According to r2SCAN+SOC, a Ti2SiGe(010) slab (C2/m) (7.3 Å film) has a work function Φ of 4.01 eV.

At the PBEsol level, LaNi2Si2 (I4/mmm) shows a heat of formation of -0.83 eV per atom.

According to PBEsol, a substitutional Co impurity at the Ru site (Co_Ru) (next to 4 Al and 4 Ti) in TiTaRu2Al2 (Pmm2) (12.5% Co) has a unit-cell edge length a of 3.090 Å, a lattice parameter b of 4.300 Å, a length of lattice vector c of 13.20 Å, a mean distance between the dopant and its 8 nearest neighbours of 2.594 Å and a relative change in volume per atom of -0.914 %.

According to rev-vdW-DF2, a potassium yttrium tetrafluoride(11-20) slab (R-3m) (7.9 Å film) has an IP of 7.84 eV.

According to PBE, an yttrium tantalate(100) slab (I-4m2) (6.0 Å film) has a theoretical energy band gap of 1.70 eV. In the lab, bulk YTaO4 (phase not stated) shows an optical gap of 5.2 eV (luminescence excitation spectrum).

According to PBEsol, Rh2CoNiTi2Al2 (Cmmm) has a theoretical energy band gap of 0.00 eV.

According to PBE, an AlB2N3(100) slab (I-4m2) (8.1 Å film) has a conduction band minimum below the vacuum level of 3.87 eV.

At the MACE-MPA-0 (machine-learned potential) level, CsRb7O4 (P-43m) shows an atomic volume of 27.1 Å^3/atom.

At the r2SCAN+rVV10 level, β1-NiZn shows a theoretical energy band gap of 0.00 eV.

At the HSE06@PBE level, a sheet of 1T-SnSe2 (P-3m1) (2 layers) shows a theoretical energy band gap of 1.25 eV. In experiments on bulk SnSe2 (CdI2 type (C6), P-3m1), the band gap is 1.0 eV (indirect).

At the PBE level, GdRuPdSi2 (I-4m2) shows a density of states within about 0.4 eV of the Fermi energy of 0.547 states/eV per atom, a spin polarisation near the Fermi level of -12.84 % and a max. atomic spin moment ms of 6.986 Bohr magnetons.

According to revTPSS, a neutral Sb-on-Bi antisite in BiSbTe3 (R3m) (35-atom cell) has a theoretical HOMO-LUMO gap of 0.098 eV.

At the HSE06 level, a (11-20) film of SrCd2Sb2 (about 9 Å thick, with As for the outermost Sb) shows a theoretical energy band gap of 1.07 eV.

At the PBEsol+D3 level, a two-dimensional crystal of GeSSe (P3m1) (1 layer) (remark: doubtful) shows a conduction band minimum below the vacuum level of 5.57 eV.

At the LDA level, a TaSiAs(100) slab (P4/nmm) (7.0 Å film) (remark: doubtful: it includes the strain energy of another functional's geometry) shows a surface energy γ of 2.33 J/m2.

At the Stillinger-Weber (force field) level, Cd6Hg2SeSTe6 (R3m) shows a GH of 20.70 GPa, an isotropic Young's modulus in the Voigt–Reuss–Hill (VRH) scheme of 53.97 GPa, a second-order elastic constant C11 of 75.40 GPa, a second-order elastic constant C12 of 31.57 GPa, a second-order elastic constant C13 of 29.75 GPa and a second-order elastic constant C33 of 78.98 GPa.